Calculated properties

HgMg3Te4 in P-43m, (110) surface, Mg2Te2-terminated, with MgHgTe2 beneath, from the bulk band edges by HSE06 → ionization potential 6.01 eV
Rb2AgS3C3N3 in P21/c, (110) surface, terminated by a half layer of Ag, with Ag beneath by r²SCAN → surface energy 0.18 J/m2
quartz-type boron arsenate in P3121, (10-11) surface, terminated by a half layer of B, with BO beneath, from the bulk band edges by r²SCAN → electron affinity 4.05 eV
ZrSiO4 in I41/amd, Ni migration by the interstitial mechanism, zircon-type, charge +2, unpaired electrons: 2 by r²SCAN → migration barrier (along [0 0 1]) 0.79 eV, upper bound on the migration barrier (in all three dimensions) 2.48 eV
alpha-stannous oxide, Y(Sn)–F(O) by HSE06 (remark: F_O–Y_Sn(0) has rearranged away from the named sites; shallow levels aren't counted) → lowest stable charge 0 e
BaSn0.2Zr0.8(PO4)2 in C2/m, randomly mixed alloy by HSE06 → calculated band gap 6.24 eV
VBa2N3 in Cmce, point defect v(N)×, 8f site at (0, 0.1, 0.37), N-rich conditions by r²SCAN → formation energy 3.25 eV
bixbyite indium(III) oxide in Ia-3, H(i)–Si(In) by HSE06 (remark: shallow levels aren't counted) → only stable charge 2 e
InZn2AgTe4 in I-42m, point defect Ag(Zn), growth conditions most conducive to defect formation by r²SCAN+rVV10 with HSE06 band edges → formation energy with Fermi level in mid gap -0.01 eV
TlGdTe2 in R-3m, (0001) surface, ending in half a plane of Tl over Te, from the bulk band edges by r²SCAN+rVV10 → electron affinity 2.70 eV
CuSbS3 in R-3, interstitial H, in the growth that favours it most by r²SCAN+rVV10 with HSE06 band edges (remark: further charges may be stable) → formation energy with Fermi level in mid gap 0.53 eV
Fe0.75In1.25O3 in R-3c, randomly mixed alloy by HSE06 → calculated band gap 3.33 eV